Calculated properties

## Ag<sub>2</sub>ZrF<sub>7</sub> [C2/c]
r2SCAN results
effective density of valence states at 300 K: 2.3e+20 per cm³
distance to the next valence band of its spin: 0.00 eV
distance to the valence top of the other spin: 0.14 eV

## La<sub>2</sub>Rh<sub>4</sub>ZnGa<sub>3</sub> [P-4m2]
r2SCAN results
resistivity times mean free path along worst axis: 31.7 ×10⁻¹⁶ Ω m²

## C<sub>4</sub>H<sub>5</sub>ON<sub>2</sub>Br [P-1]
r2SCAN+rVV10 results
electron density of states mass: 6.7 m_e
effective density of conduction states at 300 K: 4.4e+20 per cm³
distance to the next conduction band: 0.04 eV
hole mass: 3.5 m_e
hole density of states mass: 3.5 m_e
effective density of valence states at 300 K: 1.6e+20 per cm³

## Fe₂NiPtN [P4/mmm]
r2SCAN results
nearest neighbours (Ni–N): 1.89 Å
nearest neighbours (Fe–N): 1.93 Å
nearest neighbours (Fe–Pt): 2.70 Å

## CaLuIO<sub>6</sub> [P-31c]
r2SCAN results
electron mass (in the ab plane): 0.65 m_e
electron mass (along c): 0.90 m_e

## Ca2MgZn3Ge4 [P-4m2]
r2SCAN results
permittivity at 633 nm (ε1): 11
permittivity at 633 nm (ε2): 18

## HAsTeO<sub>5</sub> [P2<sub>1</sub>/c]
r2SCAN + spin-orbit coupling results
valence spin splitting: 0.00 meV
valence spin splitting coefficient α: 0.00 eV Å
conduction spin splitting: 0.00 meV
conduction spin splitting coefficient α: 0.00 eV Å

## Sr<sub>2</sub>Au<sub>7</sub>Bi [P-4m2]
r2SCAN results
mean Bader charge (Sr): 1.50 e
mean Bader charge (Au): -0.49 e
mean Bader charge (Bi): 0.41 e

## C<sub>8</sub>H<sub>28</sub>Cl<sub>8</sub>N<sub>4</sub>O<sub>2</sub>Sn [P-1]
r2SCAN+rVV10 results
distance to the next valence band: 0.00 eV

## Pd<sub>7</sub>Cu<sub>2</sub>Ag<sub>3</sub> [Fmmm]
r2SCAN results
plasma frequency: 5.10 eV
rms Fermi velocity: 5.61 ×10⁵ m/s
resistivity times mean free path: 12.3 ×10⁻¹⁶ Ω m²
lowest plasma frequency: 4.56 eV
highest plasma frequency: 5.35 eV
resistivity times mean free path along best axis: 10.3 ×10⁻¹⁶ Ω m²

## SrLa<sub>5</sub>F<sub>17</sub> [Cm]
HSE06 results
theoretical band gap: 8.9 eV

## KGdNb<sub>6</sub>Cl<sub>18</sub> [R3]
r2SCAN+rVV10 results
band centre from the valence band top (filled shells, Nb 4d): -3.20 eV
electrons per atom (filled shells, Cl 3p): 5.3
band centre from the valence band top (filled shells, Cl 3p): -4.39 eV

## ordered Hf<sub>0.5</sub>Ti<sub>0.5</sub>Sb<sub>0.5</sub>As<sub>0.5</sub> [P6<sub>3</sub>mc]
r2SCAN results
plasma frequency: 2.26 eV
rms Fermi velocity: 3.51 ×10⁵ m/s
resistivity times mean free path: 36.7 ×10⁻¹⁶ Ω m²
lowest plasma frequency: 1.99 eV
highest plasma frequency: 2.38 eV
resistivity times mean free path along best axis: 32.8 ×10⁻¹⁶ Ω m²

## α-PbO2-type zinc difluoride
r2SCAN shifted to the HSE06 gap results
refractive index at 589 nm (along a): 1.51
refractive index at 589 nm (along b): 1.52
refractive index at 589 nm (along c): 1.52
experimental value: ZnF2 (P42/mnm): refractive index = 1.495 (at 589 nm, in the basal plane), refractive index = 1.526 (at 589 nm, along c)

## Zr<sub>2</sub>Ta<sub>3</sub>Si<sub>4</sub> [P2<sub>1</sub>/c]
r2SCAN results
resistivity times mean free path along worst axis: 26.7 ×10⁻¹⁶ Ω m²

## Ni13Ga5 [C2/m]
r2SCAN results
plasma frequency: 2.69 eV
rms Fermi velocity: 2.20 ×10⁵ m/s
resistivity times mean free path: 17.2 ×10⁻¹⁶ Ω m²
lowest plasma frequency: 2.28 eV
highest plasma frequency: 2.94 eV
resistivity times mean free path along best axis: 14.4 ×10⁻¹⁶ Ω m²